Crystal; Symmetry; Method; Result
monoclinic MoO₇P₂; P2₁; DFT-HSE06; calculated smallest direct band-gap energy Eg,dir 2.04 eV
monoclinic Bi₂Se₃TeY₆; C2/m; r2SCAN+rVV10; "centroid of the occupied Te 5s PDOS (EF = 0) -12.69 eV; electron occupation of the 5p subshell per tellurium atom 4.6; centroid of the occupied Te 5p PDOS (EF = 0) -4.30 eV; electron occupation of the 4p subshell per selenium atom 4.6; centroid of the occupied Se 4p PDOS (EF = 0) -5.24 eV"